First-principles data

W diffusion along the Σ11 (113)[1-10] symmetric tilt grain boundary in fcc Rh by r²SCAN (remark: this method missed its lab check) => E_m of the W–vacancy complex on Rh sites, ∥ [1-10] 1.15 eV, E_m of the W–vacancy complex on Rh sites, ∥ [33-2] 2.13 eV